{"compound": "clean copper (100) surface", "system": "ordered monolayer of the phosphonic acid C8H19O3P (R-PO(OH)2 → RPO3H* + ½ H2, R = octyl), molecules packed at 5.26 per nm², 2 to a cell", "method": "rev-vdW-DF2", "remark": "this kind of calculation missed its lab check; such changes were mostly too negative; a proton has passed between the heads, so the equation gives their average form", "work function difference (coated minus uncoated) [eV]": -0.89}
{"compound": "bare Mo(110)", "system": "ordered monolayer of the alkyne C10H18 (R-C≡CH → RCC* + ½ H2, R = octyl), 4.09 molecules per nm², 2 per cell", "method": "BEEF-vdW on rev-vdW-DF2 geometries", "remark": "this kind of calculation missed its lab check; such changes were mostly too negative", "work function difference (coated minus uncoated) [eV]": -0.71}
{"compound": "pristine (101) face of TiO2 in the anatase structure", "system": "ordered monolayer of the carboxylic acid C5H10O2 (R-COOH → RCOO* + H*, R = butyl, H* on a surface anion), molecules packed at 5.17 per nm², 2 to a cell", "method": "BEEF-vdW on rev-vdW-DF2 geometries", "remark": "this kind of calculation missed its lab check; such changes were mostly too negative; protons moved, so the layer isn't quite the equation's product", "Φ_coated − Φ_uncoated (step in E_vac at zero band bending) [eV]": -1.48}
{"compound": "clean (001) surface of monoclinic HfO2", "system": "ordered monolayer of the phosphonic acid C12H27O3P (R-PO(OH)2 → RPO3H* + H*, R = dodecyl, H* on a surface anion), molecules packed at 2.53 per nm², 2 to a cell", "method": "r2SCAN+rVV10 on rev-vdW-DF2 geometries", "remark": "this kind of calculation missed its lab check; such changes were mostly too negative; protons moved, so the layer isn't quite the equation's product; includes a rearrangement of the surface", "Φ_coated − Φ_uncoated (step in E_vac at zero band bending) [eV]": -2.03}
{"compound": "bare Cu2O(111)", "system": "ordered monolayer of the thiol C11H25NS (R-SH → RS* + H*, R = 11-aminoundecyl, H* on a surface anion), 3.23 molecules per nm², 1 per cell", "method": "rev-vdW-DF2", "remark": "this kind of calculation missed its lab check; such changes were mostly too negative; a non-stoichiometric surface may be more stable; includes a rearrangement of the surface", "Φ_coated − Φ_uncoated (step in E_vac at zero band bending) [eV]": -1.11}
{"compound": "bare Ru(0001)", "system": "ordered monolayer of the phosphonic acid C12H11O3P (R-PO(OH)2 → RPO3H* + ½ H2, R = biphenyl-4-yl), 3.17 molecules per nm², 1 per cell", "method": "optB88-vdW on rev-vdW-DF2 geometries", "remark": "this kind of calculation missed its lab check; such changes were mostly too negative; noisy by about 0.05 eV", "work function difference (coated minus uncoated) [eV]": -1.49}
{"compound": "clean cobalt (0001) surface", "system": "ordered monolayer of the thiol C12H23F3S (R-SH → RS* + ½ H2, R = 12,12,12-trifluorododecyl), molecules packed at 3.17 per nm², 1 to a cell", "method": "BEEF-vdW on rev-vdW-DF2 geometries", "remark": "this kind of calculation missed its lab check; such changes were mostly too negative", "work function difference (coated minus uncoated) [eV]": -0.79}
{"compound": "clean tungsten (110) surface", "system": "ordered monolayer of the thiol C4H10S (R-SH → RS* + ½ H2, R = butyl), molecules packed at 3.54 per nm², 1 to a cell", "method": "BEEF-vdW on rev-vdW-DF2 geometries", "remark": "this kind of calculation missed its lab check; such changes were mostly too negative", "work function difference (coated minus uncoated) [eV]": -1.65}
{"compound": "clean alpha-Al2O3 (0001)", "system": "ordered monolayer of the carboxylic acid C7H6O2 (R-COOH → RCOO* + H*, R = phenyl, H* on a surface anion), molecules packed at 5.11 per nm², 2 to a cell", "method": "r2SCAN+rVV10 on rev-vdW-DF2 geometries", "remark": "this kind of calculation missed its lab check; such changes were mostly too negative", "Φ_coated − Φ_uncoated (step in E_vac at zero band bending) [eV]": -1.69}
{"compound": "Si(111) surface whose outermost atoms are each bonded to one terminal H", "system": "ordered monolayer of the alkyne C20H38 (Si-H* + R-C≡CH → Si-CH=CHR*, R = octadecyl), molecules packed at 3.91 per nm², 2 to a cell", "method": "BEEF-vdW on rev-vdW-DF2 geometries", "remark": "this kind of calculation missed its lab check; such changes were mostly too negative", "Φ_coated − Φ_uncoated (step in E_vac at zero band bending) [eV]": -0.98}
{"compound": "bare TiN(100)", "system": "ordered monolayer of the phosphonic acid C18H39O3P (R-PO(OH)2 → RPO3* + H2, R = octadecyl), 3.74 molecules per nm², 1 per cell", "method": "r2SCAN+rVV10 on rev-vdW-DF2 geometries", "remark": "this kind of calculation missed its lab check; such changes were mostly too negative", "work function difference (coated minus uncoated) [eV]": 0.83}
{"compound": "clean (001) surface of monoclinic WO3", "system": "ordered monolayer of the thiol C12H26S (R-SH → RS* + H*, R = dodecyl, H* on a surface anion), molecules packed at 3.69 per nm², 2 to a cell", "method": "optB88-vdW on rev-vdW-DF2 geometries", "remark": "this kind of calculation missed its lab check; such changes were mostly too negative; protons moved, so the layer isn't quite the equation's product", "Φ_coated − Φ_uncoated (step in E_vac at zero band bending) [eV]": -1.84}